We ran r2SCAN on Ag at the Σ9 (221)[1-10] symmetric tilt grain boundary in fcc Cu (one solute atom per 0.77 nm²) (remark: not checked against measurements) and found that its energy change on moving the solute from a substitutional site in bulk Cu to the free-surface site where cleavage leaves it is -0.55 eV.
We ran r2SCAN on Hf segregant at the N-terminated Cu(111)/TiN(111) coincidence interface (one solute atom per 0.66 nm², matched at 4:3 surface cells, rotated by 30°, TiN strained by -2.4% and -2.4%) (remark: not checked against measurements; an idealized interface, with no sites tried inside the TiN; the two sides sheared, so it depends on the coverage) and found that its E_seg^FS, solute from a bulk substitutional site in Cu to the Cu fracture surface (negative = binding) is -0.10 eV.